Crystal & Space group & Functional & Result & measured \\
\hline
Sn$_2$Co$_3$Ag$_3$ & Pm, monoclinic & DFT (PBEsol) & density 10.09 g/cm^3; mean nearest-neighbour (NN) spacing 2.649 angstrom; unit-cell edge length a 5.067 angstrom; b-axis lattice constant 4.398 angstrom; lattice constant c 5.453 angstrom; ∠(a, c) of the conventional cell 92.37 deg & - \\
WN (tungsten mononitride) & P6$_3$/mmc, hexagonal & DFT (PBEsol) & density 16.39 g/cm^3; mean nearest-neighbour (NN) spacing 2.162 angstrom; unit-cell edge length a 2.835 angstrom; lattice constant c 11.51 angstrom; avg. NN distance at the W site (6 neighbors) 2.180 angstrom & WN (phase not stated): density = 15940 kg/m³ \\
Mg2TeS & P-4m2 & DFT (PBE) & density 3.061 g/cm^3; mean nearest-neighbour (NN) spacing 2.582 angstrom; unit-cell edge length a 4.323 angstrom; lattice constant c 6.047 angstrom; avg. NN distance at the Mg site (4 neighbors) 2.644 angstrom & - \\
ZrCoGe2 & Pmc21 & DFT (PBEsol) & density 7.781 g/cm^3; mean nearest-neighbour (NN) spacing 2.459 angstrom; unit-cell edge length a 3.004 angstrom; b-axis lattice constant 6.812 angstrom; lattice constant c 6.162 angstrom; avg. NN distance at the Co site (6 neighbors) 2.425 angstrom & - \\
GeBi$_2$STe$_3$ & Imm2, orthorhombic & DFT (PBE) & density 6.460 g/cm^3; mean nearest-neighbour (NN) spacing 2.784 angstrom; unit-cell edge length a 6.038 angstrom; b-axis lattice constant 6.188 angstrom; lattice constant c 12.46 angstrom; mean first-shell distance at the Bi site 3.067 angstrom & - \\
GeSiO$_3$ & Amm2, orthorhombic & DFT (PBE) & density 4.055 g/cm^3; mean nearest-neighbour (NN) spacing 1.766 angstrom; unit-cell edge length a 3.009 angstrom; b-axis lattice constant 5.839 angstrom; lattice constant c 6.932 angstrom; avg. NN distance at the Si site (4 neighbors) 1.681 angstrom & - \\
InSc$_2$N$_3$ & Immm, orthorhombic & DFT (PBEsol) & density 5.853 g/cm^3; mean nearest-neighbour (NN) spacing 2.225 angstrom & - \\
TaFePb$_4$O$_8$ & Cmmm, orthorhombic & DFT (PBEsol) & density 9.892 g/cm^3; mean nearest-neighbour (NN) spacing 2.130 angstrom; unit-cell edge length a 5.578 angstrom; b-axis lattice constant 12.87 angstrom; lattice constant c 5.581 angstrom; avg. NN distance at the Pb site (9 neighbors) 2.742 angstrom & - \\
AlB$_3$P$_4$ & P$\bar{6}$m2, hexagonal & PBE+D3(BJ) & density 2.114 g/cm^3; mean nearest-neighbour (NN) spacing 1.981 angstrom; unit-cell edge length a 3.431 angstrom; lattice constant c 14.12 angstrom; avg. NN distance at the P site (3 neighbors) 1.981 angstrom & - \\
CaTe (calcium telluride) & F$\bar{4}$3m, cubic & DFT (PBEsol) & density 3.238 g/cm^3; mean nearest-neighbour (NN) spacing 3.034 angstrom; unit-cell edge length a 7.006 angstrom; smallest separation between any calcium atom and another atom 3.034 angstrom & CaTe (B1, Fm-3m): density = 4.33 g/cm³ \\
HfMgCu$_2$S$_4$ & P$\bar{3}$m1, trigonal & DFT (PBEsol) & density 4.747 g/cm^3; mean nearest-neighbour (NN) spacing 2.206 angstrom; unit-cell edge length a 3.614 angstrom; lattice constant c 14.16 angstrom; mean first-shell distance at the S site 2.371 angstrom & - \\
Pt$_3$CoSiGe$_3$ & Pm, monoclinic & DFT (PBEsol) & density 12.37 g/cm^3; mean nearest-neighbour (NN) spacing 2.402 angstrom; unit-cell edge length a 5.506 angstrom; b-axis lattice constant 3.587 angstrom; lattice constant c 6.053 angstrom; ∠(a, c) of the conventional cell 90.29 deg & - \\